Compound & Symmetry & Case & Theory & Result \\
\hline
Sc3NiAu2 & P4/mmm & - & PET-OMat-S (machine-learned potential) & lowest ω_opt(Γ) (< 0 if imaginary) 52.19 1/cm \\
Ge₄C & #160 & under biaxial strain of +3% in the (0001) plane & optPBE-vdW & near-Fermi-level density of states (DOS, window half-width ≈ 0.2 eV) 0.107 states/eV per atom \\
SrAu₅ & #191 & lattice fixed to that of SrPt₅ & LDA & near-Fermi-level density of states (DOS, window half-width ≈ 0.2 eV) 0.330 states/eV per atom \\
CF-type CaAl₂O₄ & - & - & HSE06 & calculated E_gap 6.8 eV \\